Calculated properties

* a free-standing (011) film of 8 cation layers cut from polar orthorhombic (Pca21) HfO2, polar axis c, 1×2 cell, with 1 × (F⁻ added on the positive face and O replaced by F on the negative face) per 74 Å² cell: r2SCAN+rVV10 (remark: not checked against measurements) mean cation Bader charge in cation layer 1 (counted from the polarization's positive face) 2.62 e, mean cation Bader charge in cation layer 2 (counted from the polarization's positive face) 2.64 e, mean cation Bader charge in cation layer 3 (counted from the polarization's positive face) 2.65 e, mean cation Bader charge in cation layer 4 (counted from the polarization's positive face) 2.66 e, mean cation Bader charge in cation layer 5 (counted from the polarization's positive face) 2.66 e, mean cation Bader charge in cation layer 6 (counted from the polarization's positive face) 2.66 e
* SiO2 (amorphous, 4.1 surface OH per nm²), surface O atom (bonded to Si; accepting an H bond from N, accepting an H bond from O; 0.4 Å below the adsorbate-free surface's top heavy atom) beside reacted Zr(NEtMe)4 (turned into C12H34N4Zr (with H2 from the slab, on O)), surface coverage 0.69 nm⁻²: PBEsol ΔSCF on r2SCAN+rVV10 geometries (remark: its lab check passed, but had no case like this; one small patch, and a learned potential made the glass; the surface is metastable, as it has a lower form; other products may be lower) core-level O 1s binding energy (from the vacuum level of the adsorbate-free surface, calibrated to one measured line) 535.55 eV, core-level O 1s binding-energy shift (relative to the substrate's own line) -2.61 eV
* cyclo[C(C(CH)(CH3))CHCHC(CH3)(O)CHCH](ads) + O(ads) → cyclo[C(C(CH)(CH3))CCHC(CH3)(O)CHCH](ads) + OH(ads) on Ru(10-11): RPBE//rev-vdW-DF2 (remark: not checked against measurements) reaction energy (each species adsorbed separately) 0.04 eV
* amorphous In-Ga-Zn-O (In:Ga:Zn = 2:3:1), Ga atom (neighbours O at 1.82, 1.84, 1.86 and 1.89 Å; nearest metal Zn at 2.87 Å; 2.94 Å from the defect) at interstitial H (charge +1; as a hydroxyl; nearest metals Ga at 2.4 Å, Ga at 2.7 Å, In at 2.7 Å, Zn at 2.8 Å and Ga at 2.9 Å): r2SCAN ΔSCF (remark: not checked against measurements; a learned potential made the glass; without the cell's charged background, about 0.2 eV higher per unit of positive charge) core-level Ga 2p binding-energy shift (relative to its element's mean in the defect-free film) -0.05 eV
* the gas-phase ion-pair formation e⁻ + VO2(OH) → VO(OH)⁺ + O⁻ + e⁻: PBE0-D3(BJ)//ωB97X-D3(BJ) (remark: not checked against measurements) thermochemical threshold energy at 0 K 12.10 eV
* wurtzite Al0.67Sc0.33N with Si on 18.8% of the cation sites and compensating vacancies on 6.25% of the cation sites, stress-free, one quasi-random Al20Sc16Si9N48 cell: DFT-HSE06 (remark: the same calculation in r2SCAN+rVV10 missed its lab check) electromechanical coupling kt² 21.4 %
* low-density a-InGaZnO4 (ρ = 5.24 g/cm³), O atom (bonded to 2 Ga and 1 Zn; 3.38 Å from the defect) at interstitial H (charge -1; as H on metal; nearest metals In at 1.7 Å, Ga at 3.1 Å, Ga at 3.5 Å, Zn at 3.7 Å and Ga at 3.7 Å): DFT-r2SCAN (remark: such values missed their lab check; a learned potential made the glass; usually not the lowest form at this charge) quadrupole coupling C_Q of ¹⁷O 4.56 MHz, field-gradient asymmetry η 0.30
* Al,F-codoped t-ZrO2 (P42/nmc) with 6.25% Al on the cation sublattice and 3.12% F on the anion sublattice, σ = 0, single SQS configuration, Zr30Al2O62F2: HSE06 on r2SCAN+rVV10 geometries (remark: the same calculation in r2SCAN+rVV10 missed its lab check) energy relative to the polar Pca21 phase 7.1 meV per formula unit
* β-silicon nitride (space group #176), germanium dopant on a nitrogen site, charge -1, on the N site with 3 Si at 1.73 to 1.74 Å, atom: N with 3 Si at 1.69 to 1.77 Å, 2.8 Å from the defect: PBEsol ΔSCF on r2SCAN geometries (remark: such values missed their lab check) core-level N 1s binding-energy shift (relative to the same site in the perfect crystal) -1.05 eV, core-level N 1s binding-energy shift (relative to the mean over N's sites in the perfect crystal) -0.95 eV
* reaction H2* → 2 H* on Si-terminated tetragonal MoSi2(112) precovered with 16.9 F per nm², periodic surface cell of 1.24 square nanometres: harmonic transition-state theory on optB88-vdW//rev-vdW-DF2 (remark: the same calculation in rev-vdW-DF2 missed its lab check on clean surfaces' barriers; the surface itself rearranges; the barrier may be too high, as the path starts above the reactants' lowest state; the layer rearranges into a higher form than its reference, and a lower one may exist; may include a further rebuilding of the surface; the saddle is mainly another motion than the bond's breaking) log10 of the forward rate constant in s⁻¹ (200 °C) -2.9, log10 of the forward rate constant in s⁻¹ (300 °C) -0.5, log10 of the forward rate constant in s⁻¹ (400 °C) 1.1, log10 of the backward rate constant in s⁻¹ (300 °C, per site at unit coverages) 3.6
* vacuum-separated Hf0.5Zr0.5O2 (101) slab containing 5 cation planes and constructed from the tetragonal structure (space group P42/nmc), Miller indices referred to a 3.6 × 3.6 × 5.2 Å cell, alternating Hf and Zr planes, clean surface: r2SCAN+rVV10 (remark: this method missed its lab check) change from the bulk in the spacing between cation layers 1 and 2 (counted from the surface, mean of both faces) -1.8 %, change from the bulk in the spacing between cation layers 2 and 3 (counted from the surface, mean of both faces) -0.3 %
* amorphous gallium zinc oxide with an atomic Ga:Zn ratio of 1:2, O atom (bonded to 1 Ga and 2 Zn at 1.88 to 1.99 Å), sample 2, generated by quenching, no defect introduced: DFT-r2SCAN (remark: such values missed their lab check; a learned potential made the glass) quadrupole coupling C_Q of ¹⁷O 5.01 MHz, field-gradient asymmetry η 0.78
* amorphous Y2O3 on amorphous SiO2, Y atom (bonded to 7 O at 2.29 to 2.55 Å; 3.2 Å into the amorphous Y2O3 from the interface) in a stack: DFT-HSE06 (remark: one small model of the interface) intrinsic-atomic-orbital (IAO) charge of Y (ground state) 1.31 e
* clean (110) facet of W, reaction Ta(NMe2)5 → Ta(NMe2)4* + NMe2* (Ta(NMe2)5 = pentakis(dimethylamido)tantalum) at a full inhibitor layer of butanethiol (bound by BuSH → C4H9* + S* + ½ H2; 2.7 per nm²), at a gas pressure of 10 Pa, in a 1.48 nm² simulation cell: transition-state theory on optB88-vdW//r2SCAN+rVV10 (remark: not checked against measurements; an unconfirmed saddle; the inhibitors move aside, over an unknown barrier; with estimated vibrations) Arrhenius activation energy of the reaction from the adsorbed state (250 °C) 1.63 eV, log10 of the rate constant of the reaction from the adsorbed state in s⁻¹ (250 °C) -6.1, log10 of the forward rate per site in s⁻¹, ignoring the reverse reaction (250 °C) -11.6
* dissociation of adsorbed CH3NH into adsorbed CH3N and H on Ir(111): harmonic transition-state theory on r2SCAN+rVV10//rev-vdW-DF2 (remark: the same calculation in rev-vdW-DF2 missed its lab check on barriers) log10 of the forward rate constant in s⁻¹ (200 °C) 5.0, log10 of the forward rate constant in s⁻¹ (300 °C) 6.4, log10 of the forward rate constant in s⁻¹ (400 °C) 7.5, log10 of the backward rate constant in s⁻¹ (300 °C, per site at unit coverages) 0.8
* the gas-phase dissociation HfFCl3⁻ → HfFCl2⁻ + Cl: ωB97M-V//ωB97X-D3(BJ) (remark: not checked against measurements) dissociation energy at 0 K 4.93 eV